1. CaAgAsS4 (space group C2): B1WC (remark: doubtful: the cells may differ in a second way, such as a distortion that only some of them made, so their differences needn't come from the stated change) calculated band gap 2.1 eV
2. NaBaZnBi (space group F-43m): MACE-MPA-0 (machine-learned potential) bulk modulus 22 GPa
3. Cu2CdSnSeS3 (space group P1): r2SCAN meta-GGA density 5.032 g/cm³, mean distance to the nearest neighbour 2.364 Å, lattice constant a 5.578 Å, lattice constant b 5.596 Å, lattice constant c 6.861 Å, mean distance from the Sn site to its 4 nearest neighbours 2.485 Å
4. Mg2Ge3 (space group C2/m): HSE06 hybrid DFT volume 19 Å³/atom
5. TaAg8 (space group I4/mmm), P = 8 GPa: EAM (force field) volume 17 Å³/atom
6. GaAl5As6 (space group Pmm2), -1.2% biaxial strain in the (001) plane: DFT (PBEsol) lowest optical phonon at the zone centre (negative if imaginary) 57.78 cm⁻¹, mean electronic relative permittivity 10.11, long-wavelength refractive index (mean over directions) 3.180
7. BiNi2GaO6 (space group R3), -2.4% (11-20) biaxial strain: HSE06 hybrid DFT calculated band gap 1.0 eV
8. In3Ga3PAs5 (space group R3), uniaxial strain ∥ [0001]: +1%: r2SCAN0 calculated band gap 1.4 eV
9. Fe2NiB3 (space group R32), with the lattice vectors of Fe2RuB3: PBEsol+SOC net moment 0.2 μB/atom
10. Mn2CoS2O4 (space group Cm), uniaxial strain ∥ [010]: +0.8%: HSE06 hybrid DFT (remark: doubtful) spin polarisation near the Fermi level 51.40 %
11. C26H12Br4FeO2S12 (space group C2/c), +2% biaxial strain in the (001) plane: DFT-LDA density of states within about 0.4 eV of the Fermi level 0.095 states/eV per atom, spin polarisation near the Fermi level -38.68 %, largest spin moment on one atom 3.584 μB
12. AuCuBr6 (space group R-3): PBEsol+DMFT largest lasting moment of a d shell in the paramagnet 0.003 μB, largest instantaneous moment of a d shell 0.239 μB
13. InGa5AsSb5 (space group P3m1), uniaxial strain ∥ [0001]: -1.2%: PBEsol0 calculated band gap 1.1 eV
14. Na2H11PO8 (space group Pmn21): PET-OMat-S+D3(BJ) (machine-learned potential) lowest optical phonon at the zone centre (negative if imaginary) 68.26 cm⁻¹
15. Y2Ni3ZnGe4 (space group P-4m2), P = 12 GPa: MACE-MPA-0 (machine-learned potential) volume 15 Å³/atom
16. LuAgPb (space group P6_3mc): r2SCAN-L calculated band gap 0.0 eV